Calculated properties

r2SCAN gives an In atom (bonded to 6 O; 3.59 Å from the defect) at interstitial H (charge -1; as H on metal; nearest metals Zn at 1.8 Å, In at 1.9 Å, Ga at 2.6 Å, Zn at 2.7 Å and Ga at 3.4 Å) in reduced-density amorphous InGaZnO4 (ρ = 5.53 g cm⁻³) (remark: such values missed their lab check, which had only other elements; a learned potential made the glass; usually not the lowest form at this charge) a ¹¹⁵In quadrupolar coupling constant C_Q of -198 MHz and an electric field gradient asymmetry parameter of 0.43.
LAK on r²SCAN geometries gives an In atom (bonded to 6 O; 2.83 Å from the defect) at interstitial H (charge +1; as a hydroxyl; nearest metals In at 2.6 Å, In at 2.7 Å, In at 2.8 Å, Ga at 2.8 Å and In at 3.0 Å) in amorphous In-Ga-Zn oxide (In:Ga:Zn = 3:1:1) (remark: such values missed their lab check, which had only other elements; a learned potential made the glass) a ¹¹⁵In quadrupolar coupling constant C_Q of -297 MHz.
LAK on r²SCAN geometries predicts that an In atom (bonded to 6 O; 3.80 Å from the defect) at an O vacancy (charge 0; the missing O was bonded to 3 In and 1 Zn; nearest metals In at 1.7 Å, In at 2.1 Å, Zn at 2.4 Å, In at 2.7 Å and Zn at 3.1 Å) in amorphous In-Ga-Zn oxide (In:Ga:Zn = 4:2:3) (remark: such values missed their lab check, which had only other elements; a learned potential made the glass; it may ionize in a larger cell) has a ¹¹⁵In quadrupolar coupling constant C_Q of -123 MHz.
LAK on r²SCAN geometries gives an In atom (bonded to 6 O; 3.04 Å from the defect) at interstitial H (charge -1; as H on metal; nearest metals In at 1.8 Å, In at 2.2 Å, In at 2.5 Å, In at 3.0 Å and In at 3.1 Å) in amorphous In-Ga oxide (In:Ga = 3:1) (remark: such values missed their lab check, which had only other elements; a learned potential made the glass; usually not the lowest form at this charge) a ¹¹⁵In quadrupolar coupling constant C_Q of 181 MHz.
HSE06 on r²SCAN geometries predicts that an In atom (neighbours O at 2.04, 2.09, 2.14, 2.22 and 2.27 Å; nearest metal Ga at 2.99 Å; 2.83 Å from the defect) at interstitial H (charge +1; as a hydroxyl; nearest metals In at 2.5 Å, In at 2.6 Å, Zn at 2.7 Å, In at 2.8 Å and Zn at 2.8 Å) in amorphous 1:1:2 indium-gallium-zinc oxide (remark: such values missed their lab check, which had only other elements; a learned potential made the glass) has a ¹¹⁵In quadrupolar coupling constant C_Q of 242 MHz and an electric field gradient asymmetry parameter of 0.40.
LAK on r²SCAN geometries predicts that an In atom (bonded to 5 O; 3.11 Å from the defect) at interstitial H (charge -1; as H on metal; nearest metals Ga at 1.6 Å, In at 2.7 Å, Zn at 2.8 Å, In at 3.1 Å and Ga at 3.5 Å) in amorphous 2:2:1 indium-gallium-zinc oxide (remark: such values missed their lab check, which had only other elements; a learned potential made the glass; usually not the lowest form at this charge; includes a lasting rearrangement of the glass) has a ¹¹⁵In quadrupolar coupling constant C_Q of 156 MHz.
HSE06 on r²SCAN geometries predicts that an In atom (bonded to 5 O; 3.21 Å from the defect) at interstitial H (charge +1; as a hydroxyl; nearest metals Zn at 2.3 Å, Ga at 2.5 Å, In at 2.7 Å, Zn at 2.8 Å and Ga at 3.0 Å) in amorphous 1:2:1 indium-gallium-zinc oxide (remark: such values missed their lab check, which had only other elements; a learned potential made the glass; includes a lasting rearrangement of the glass; the sign means little, as η is near 1) has a ¹¹⁵In quadrupolar coupling constant C_Q of -185 MHz.
r2SCAN gives an In atom (bonded to 6 O; 3.05 Å from the defect) at interstitial H (charge -1; as a hydroxyl; nearest metals Ga at 2.4 Å, Ga at 2.5 Å, Ga at 2.5 Å, Ga at 2.8 Å and In at 2.9 Å) in amorphous In-Ga oxide (In:Ga = 1:1) (remark: such values missed their lab check, which had only other elements; a learned potential made the glass; it may ionize in a larger cell; metals trap two of the electrons, and in HSE06 such forms are almost never as stable as charge +1; includes a lasting rearrangement of the glass) a ¹¹⁵In quadrupolar coupling constant C_Q of -253 MHz and an electric field gradient asymmetry parameter of 0.14.